{"formula": "orthorhombic Ag₂In", "sg": "No. 63", "case": "+0.75% biaxial strain in the (001) plane", "xc": "r²SCAN", "remark": "doubtful: the k-mesh, or the interpolation on it, may be too coarse; without LO-TO splitting", "ω_max(Γ) [cm-1]": 160}
{"formula": "trigonal Sr₃Au₂Mg₂P₄", "sg": "No. 164", "xc": "PBEsol", "remark": "without LO-TO splitting", "ω_max(Γ) [cm-1]": 328}